Calculated properties

1. LaYIrGa (Amm2, no. 38), (010)-oriented surface, t_film = 10.4 Å: PBEsol work function 3.01 eV
2. Sc5AsSe5 (C2/m, no. 12), (100)-oriented surface, t_film = 17.1 Å: HSE12s work function 3.54 eV
3. HfInSe2 (R3m, no. 160), (11-20)-oriented surface, t_film = 5.4 Å: LDA work function 4.28 eV
4. WRu2Al (Fm-3m, no. 225), (110)-oriented surface, t_film = 4.3 Å: vdW-DF-cx work function 4.86 eV
5. SrRhNiSb2 (P4/nmm), (100) surface, 4.5 Å film: r2SCAN (remark: doubtful: the k-mesh, or the interpolation on it, may be too coarse) work function 3.86 eV
6. Y2CuAs2 (P6_3/mmc, no. 194), (11-20)-oriented surface, t_film = 8.1 Å: PBEsol work function 3.67 eV
7. NpS2 (P4/nmm, no. 129), (001)-oriented surface, t_film = 7.5 Å: r2SCAN work function 4.93 eV
8. U2Fe2Sn (P4/mbm), (100) surface, 10.8 Å film: HSE06 work function 3.40 eV
9. Mg3Y3PtSi2 (P-62m), (10-10) surface, 12.4 Å film: r2SCAN work function 2.88 eV
10. W2Al (P-3m1), (11-20) surface, 8.9 Å film: HSE06 work function 5.04 eV
11. Cu5Zn6 (Immm, no. 71), (001)-oriented surface, t_film = 11.3 Å: HSE06 work function 4.48 eV
12. CoNiCu3Al5 (P4mm, no. 99), (110)-oriented surface, t_film = 4.1 Å: PBEsol work function 4.72 eV
13. RuPdGa2 (Fm-3m, no. 225), (110)-oriented surface, t_film = 8.5 Å: LDA work function 5.08 eV
14. MnNi2, (001) thin film, thickness ≈ 11 Å, indexed as {100} in the underlying cubic cell, Pd substituted for the outermost Mn: PBEsol work function 5.12 eV
15. WRu3 (I4/mmm), (100) surface, 7.6 Å film: optB88-vdW work function 4.93 eV
16. Ag3Cd2BiO6 (C2/m), (010) surface, 10.1 Å film: WC (remark: doubtful) work function 5.24 eV